| Compound | Symmetry | Case | Theory | Remark | Result |
|---|---|---|---|---|---|
| O2PdTl2 | Immm | - | PBEsol | - | lowest optical phonon frequency at Γ (imaginary shown as negative) -47.09 cm^-1 |
| Mn5W4 | P-3m1 | - | PET-OMat-S (machine-learned potential) | - | lowest optical phonon frequency at Γ (imaginary shown as negative) 90.02 cm^-1 |
| COS (carbonyl sulfide) | R3m | at 2 GPa | PET-OMat-S+D3(BJ) (machine-learned potential) | - | lowest optical phonon frequency at Γ (imaginary shown as negative) 148.1 cm^-1 |
| C5H13Cl3N2Mg | P21 | - | rVV10 | - | lowest optical phonon frequency at Γ (imaginary shown as negative) 38.09 cm^-1 |
| ZnFe3S4 | P-43m | - | MACE-MPA-0 (machine-learned potential) | not the ground state | lowest optical phonon frequency at Γ (imaginary shown as negative) 82.51 cm^-1 |
| AlBIn5N7 | R3m | - | PET-OMAD-S (machine-learned potential) | - | lowest optical phonon frequency at Γ (imaginary shown as negative) -587.2 cm^-1 |
| O6TaYZr | P-31c | - | PBEsol | - | lowest optical phonon frequency at Γ (imaginary shown as negative) 61.83 cm^-1; direction-averaged optical dielectric constant 4.671; orientationally averaged refractive index in the long-wavelength limit 2.161; ne − no -0.252 |
| GaIn2N4Y | Amm2 | - | PET-OMat-S (machine-learned potential) | - | lowest optical phonon frequency at Γ (imaginary shown as negative) 84.12 cm^-1 |
| Cd4CuO5 | I4/m | - | MACE-MPA-0 (machine-learned potential) | - | lowest optical phonon frequency at Γ (imaginary shown as negative) 99.83 cm^-1 |
| Cu4Ni3Pt | P2/m | - | MACE-MPA-0 (machine-learned potential) | - | lowest optical phonon frequency at Γ (imaginary shown as negative) 95.43 cm^-1 |
| Ni6Ga2Cd | C2/m | - | PBEsol | - | lowest optical phonon frequency at Γ (imaginary shown as negative) -65.30 cm^-1 |
| NaCa3Ta2O9 | P-3m1 | - | PBEsol | - | lowest optical phonon frequency at Γ (imaginary shown as negative) -197.7 cm^-1 |
| Ba3Ga2Ge2 | Immm | - | PET-MAD-S 1.6 (machine-learned potential) | - | lowest optical phonon frequency at Γ (imaginary shown as negative) 51.02 cm^-1 |
| Co2CuNiSn4 | C2/m | - | SevenNet-l3i5 (machine-learned potential) | - | lowest optical phonon frequency at Γ (imaginary shown as negative) 63.56 cm^-1 |
| Lu2SeSi | R-3m | - | HSE06 | - | lowest optical phonon frequency at Γ (imaginary shown as negative) 93.46 cm^-1 |
| AgBaBiSr | F-43m | - | LDA | - | lowest optical phonon frequency at Γ (imaginary shown as negative) 52.61 cm^-1 |